Task: estimate the LDA result for monoclinic (P21/c) Hf0.5Zr0.5O2 with Ge on 3.12% of the cation sites (stress-free, one quasi-random Zr16Hf15GeO64 cell).
Answer: mean static permittivity (at fixed strain) 18.5, lowest principal static permittivity (at fixed strain) 15.3, middle principal static permittivity (at fixed strain) 19.1 and highest principal static permittivity (at fixed strain) 21.2

Q: What does PBEsol give for rutile TiO2 ((001) film at +2% biaxial strain, space group I-4, the ideal rutile cell's axes a ≤ b, single domain at 0 K and fixed strain) (remark: the same calculation in r2SCAN+rVV10 missed its lab check; undoped rutile TiO2 comes out much too soft)?
A: The mean static permittivity is 196, the static permittivity normal to the film is 325, the static permittivity along a is 132, the static permittivity along b is 132 and the static permittivity along c is 325.

Q: What does HSE06 give for ZrO2 in the tetragonal P42/nmc phase with 12.5% cerium substitution on the cation sublattice (stress-free, one quasi-random Zr28Ce4O64 cell) (remark: the same calculation in r2SCAN+rVV10 missed its lab check)?
A: The mean static permittivity (at fixed strain) is 51.1, the lowest principal static permittivity (at fixed strain) is 20.4, the middle principal static permittivity (at fixed strain) is 64.6 and the highest principal static permittivity (at fixed strain) is 68.3.

Task: estimate the PBEsol result for Ca-doped monoclinic HfO2 (P21/c) with Ca on 3.12% of cation sites and charge-compensating vacancies on 1.56% of O sites (clamped to the polar phase's (111) plane at +3% biaxial strain, in its own lowest orientation, one quasi-random Hf31CaO63 cell) (remark: not checked against measurements).
Answer: mean static permittivity (at fixed strain) 19.3, static permittivity normal to the film (at fixed strain, with its long axis at about 55° to the film's normal, its twofold axis at about 55° to the film's normal and the normal within its obtuse angle) 19.7, mean optical permittivity 5.01, lowest principal static permittivity (at fixed strain) 15.7, middle principal static permittivity (at fixed strain) 20.3 and highest principal static permittivity (at fixed strain) 21.7

Task: estimate the r2SCAN+rVV10 with PBEsol's Born charges and ε∞ result for rutile TiO2 ((100) film clamped to the lattice of RuO2, space group Pnn2, the ideal rutile cell's axes, single domain at 0 K and fixed strain) (remark: this method missed its lab check; the cell is polar, so this may be a frozen ferroelectric's response; undoped rutile TiO2 comes out much too soft).
Answer: mean static permittivity 105, static permittivity normal to the film 124, static permittivity along a 124, static permittivity along b 109 and static permittivity along c 80.3

Q: What does r2SCAN+rVV10 give for t-phase (P42/nmc) Hf0.5Zr0.5O2 with Gd and Ge dopants on 12.5% and 6.25% of the cation sites and compensating vacancies on 3.12% of the O sublattice (stress-free, one quasi-random Hf13Zr13Gd4Ge2O62 cell) (remark: this method missed its lab check; the tetragonal cell is distorted, and is tetragonal only on average)?
A: The mean static permittivity (at fixed strain) is 35.2, the lowest principal static permittivity (at fixed strain) is 31.6, the middle principal static permittivity (at fixed strain) is 33.5 and the highest principal static permittivity (at fixed strain) is 40.5.

Q: What does LDA give for t-phase HfO2 (P42/nmc) with 6.25% Sc (cation-site basis) and 1.56% compensating O vacancies (O-site basis) (clamped to the polar phase's (001) plane at -3% biaxial strain, in its own lowest orientation, one quasi-random Hf30Sc2O63 cell) (remark: the same calculation in r2SCAN+rVV10 missed its lab check)?
A: The mean static permittivity (at fixed strain) is 37.1, the static permittivity normal to the film (at fixed strain, with its fourfold axis along the film's normal) is 18.8, the lowest principal static permittivity (at fixed strain) is 18.8, the middle principal static permittivity (at fixed strain) is 42.2 and the highest principal static permittivity (at fixed strain) is 50.4.

Task: estimate the LDA result for Hf0.5Zr0.5O2 in the tetragonal P42/nmc phase with 6.25% silicon substitution on the cation sublattice (clamped to the polar phase's (001) plane at +2% biaxial strain, in its own lowest orientation, one quasi-random Hf15Zr15Si2O64 cell) (remark: the same calculation in r2SCAN+rVV10 missed its lab check; the tetragonal cell is distorted, and is tetragonal only on average).
Answer: mean static permittivity (at fixed strain) 23.2, static permittivity normal to the film (at fixed strain, with its fourfold axis in the film's plane) 25.8, lowest principal static permittivity (at fixed strain) 19.1, middle principal static permittivity (at fixed strain) 23.9 and highest principal static permittivity (at fixed strain) 26.4

Task: estimate the r²SCAN result for Ce-doped polar orthorhombic Hf0.5Zr0.5O2 (Pca2₁) with Ce on 6.25% of cation sites (stress-free, one quasi-random Hf15Zr15Ce2O64 cell).
Answer: mean static permittivity (at fixed strain) 24.9, static permittivity along the long axis a (at fixed strain) 21.5, static permittivity along b (at fixed strain) 26.8 and static permittivity along the polar axis c (at fixed strain) 26.3

Q: What does LDA give for Ba-doped monoclinic HfO2 (P21/c) with Ba on 3.12% of cation sites and charge-compensating vacancies on 1.56% of O sites (clamped to the polar phase's (001) plane at -2% biaxial strain, in its own lowest orientation, one quasi-random Hf31BaO63 cell) (remark: not checked against measurements)?
A: The mean static permittivity (at fixed strain) is 16.9, the static permittivity normal to the film (at fixed strain, with its long axis along the film's normal and its twofold axis in the film's plane) is 14.8, the mean optical permittivity is 5.03, the lowest principal static permittivity (at fixed strain) is 14.3, the middle principal static permittivity (at fixed strain) is 17.9 and the highest principal static permittivity (at fixed strain) is 18.6.

Task: estimate the LDA result for Hf0.5Zr0.5O2 (polar orthorhombic, No. 29) doped with Mg and W on 3.12% and 3.12% of the cation sites respectively (stress-free, one quasi-random Hf15Zr15MgWO64 cell).
Answer: mean static permittivity (at fixed strain) 23.3, static permittivity along the long axis a (at fixed strain) 20.7, static permittivity along b (at fixed strain) 25.4 and static permittivity along the polar axis c (at fixed strain) 23.9

Q: What does r²SCAN give for the noncentrosymmetric orthorhombic Pca2₁ polymorph of Hf0.5Zr0.5O2 ((101) film at -2% biaxial strain, one quasi-random Hf16Zr16O64 cell) (remark: not checked against measurements)?
A: The mean static permittivity (at fixed strain) is 22.4, the static permittivity normal to the film (at fixed strain) is 23.4, the mean optical permittivity is 4.88, the static permittivity along the long axis a (at fixed strain) is 20.0, the static permittivity along b (at fixed strain) is 23.0 and the static permittivity along the polar axis c (at fixed strain) is 24.3.

Q: What does PBEsol give for Sn-doped m-Hf0.5Zr0.5O2 (P21/c), 6.25 cat% Sn (clamped to the polar phase's (001) plane at 0% biaxial strain, in its own lowest orientation, one quasi-random Hf15Zr15Sn2O64 cell) (remark: not checked against measurements)?
A: The mean static permittivity (at fixed strain) is 19.3, the static permittivity normal to the film (at fixed strain, with its long axis along the film's normal and its twofold axis in the film's plane) is 16.1, the mean optical permittivity is 5.15, the lowest principal static permittivity (at fixed strain) is 15.8, the middle principal static permittivity (at fixed strain) is 20.6 and the highest principal static permittivity (at fixed strain) is 21.5.

Task: estimate the PBEsol result for Ce-doped monoclinic HfO2 (space group P21/c), 6.25% of cation sites, with the dopants filling adjacent cation planes one after another normal to the b axis of the polar phase (stress-free, Hf30Ce2O64 cell).
Answer: mean static permittivity (at fixed strain) 19.2, lowest principal static permittivity (at fixed strain) 15.9, middle principal static permittivity (at fixed strain) 19.8 and highest principal static permittivity (at fixed strain) 21.9

Q: What does r²SCAN give for polar orthorhombic (Pca21) ZrO2 with Mg on 6.25% of the cation sites and compensating vacancies on 3.12% of the O sites (stress-free, one quasi-random Zr30Mg2O62 cell) (remark: linear only in small fields)?
A: The mean static permittivity (at fixed strain) is 27.9, the static permittivity along the long axis a (at fixed strain) is 20.9, the static permittivity along b (at fixed strain) is 27.1 and the static permittivity along the polar axis c (at fixed strain) is 35.6.

Task: estimate the r2SCAN+rVV10 result for polar o-Hf0.5Zr0.5O2 with 6.25% of the cations replaced by Al and 1.56% of the O sites left vacant as compensation ((111) film at -2% biaxial strain, one quasi-random Hf15Zr15Al2O63 cell) (remark: not checked against measurements; the polar phase is strongly distorted; linear only in small fields).
Answer: mean static permittivity (at fixed strain) 31.4, static permittivity normal to the film (at fixed strain) 26.1, static permittivity along the long axis a (at fixed strain) 19.6, static permittivity along b (at fixed strain) 34.3 and static permittivity along the polar axis c (at fixed strain) 40.1

Q: What does r2SCAN+rVV10 give for P42/nmc HfO2 containing 3.12 cation% Sn and non-compensating O vacancies on 1.56% of the O sublattice (stress-free, one quasi-random Hf31SnO63 cell) (remark: this method missed its lab check; the cell is held, and may deform if free; linear only in small fields; functionals disagree widely)?
A: The mean static permittivity (at fixed strain) is 99.0, the lowest principal static permittivity (at fixed strain) is 18.2, the middle principal static permittivity (at fixed strain) is 88.4 and the highest principal static permittivity (at fixed strain) is 190.4.

Q: What does r²SCAN give for tetragonal HfO2 in P42/nmc with Zr on 50% of cation sites, dopants filling adjacent cation planes in sequence, normal to c of the polar phase (stress-free, Hf16Zr16O64 cell) (remark: the same calculation in r2SCAN+rVV10 missed its lab check; functionals disagree widely)?
A: The mean static permittivity (at fixed strain) is 77.5, the lowest principal static permittivity (at fixed strain) is 17.4, the middle principal static permittivity (at fixed strain) is 104.5 and the highest principal static permittivity (at fixed strain) is 110.7.

Q: What does r²SCAN give for Si-doped polar orthorhombic ZrO2 (Pca2₁) with Si on 6.25% of cation sites ((001) film at -3% biaxial strain, one quasi-random Zr30Si2O64 cell) (remark: not checked against measurements)?
A: The mean static permittivity (at fixed strain) is 24.4, the static permittivity normal to the film (at fixed strain) is 28.3, the mean optical permittivity is 4.97, the static permittivity along the long axis a (at fixed strain) is 21.0, the static permittivity along b (at fixed strain) is 24.0 and the static permittivity along the polar axis c (at fixed strain) is 28.3.

Q: What does PBEsol give for monoclinic (P21/c) Hf0.5Zr0.5O2 with Ce on 6.25% of the cation sites (clamped to the polar phase's (111) plane at +1% biaxial strain, in its own lowest orientation, one quasi-random Hf15Zr15Ce2O64 cell) (remark: not checked against measurements)?
A: The mean static permittivity (at fixed strain) is 21.8, the static permittivity normal to the film (at fixed strain, with its long axis at about 55° to the film's normal, its twofold axis at about 55° to the film's normal and the normal within its obtuse angle) is 23.0, the mean optical permittivity is 5.49, the lowest principal static permittivity (at fixed strain) is 19.0, the middle principal static permittivity (at fixed strain) is 22.4 and the highest principal static permittivity (at fixed strain) is 23.9.

Q: What does PBEsol give for rutile TiO2 with 1 Ge for Ti in 8 formula units ((001) film at 0% biaxial strain, space group C2/m, the ideal rutile cell's axes a ≤ b, single domain at 0 K and fixed strain) (remark: the same calculation in r2SCAN+rVV10 missed its lab check; undoped rutile TiO2 comes out much too soft)?
A: The mean static permittivity is 161, the static permittivity normal to the film is 202, the static permittivity along a is 141, the static permittivity along b is 141 and the static permittivity along c is 202.

Q: What does PBEsol give for indium and niobium co-doped tetragonal-phase HfO2 (P42/nmc), at 3.12% and 3.12% of cation sites, respectively (stress-free, one quasi-random Hf30InNbO64 cell) (remark: the same calculation in r2SCAN+rVV10 missed its lab check; functionals disagree widely)?
A: The mean static permittivity (at fixed strain) is 95.0, the lowest principal static permittivity (at fixed strain) is 18.2, the middle principal static permittivity (at fixed strain) is 124.5 and the highest principal static permittivity (at fixed strain) is 142.2.

Task: estimate the LDA result for monoclinic (P21/c) Hf0.5Zr0.5O2 with Sc on 6.25% of the cation sites and W on 3.12% of the cation sites (stress-free, one quasi-random Zr15Hf14Sc2WO64 cell).
Answer: mean static permittivity (at fixed strain) 19.0, lowest principal static permittivity (at fixed strain) 15.4, middle principal static permittivity (at fixed strain) 19.7 and highest principal static permittivity (at fixed strain) 21.8

Task: estimate the PBEsol result for t-phase ZrO2 (P42/nmc) with 12.5% Sb (cation-site basis) and 3.12% compensating O vacancies (O-site basis) (stress-free, one quasi-random Zr28Sb4O62 cell) (remark: the same calculation in r2SCAN+rVV10 missed its lab check; the tetragonal cell is distorted, and is tetragonal only on average).
Answer: mean static permittivity (at fixed strain) 39.4, lowest principal static permittivity (at fixed strain) 26.8, middle principal static permittivity (at fixed strain) 43.0 and highest principal static permittivity (at fixed strain) 48.4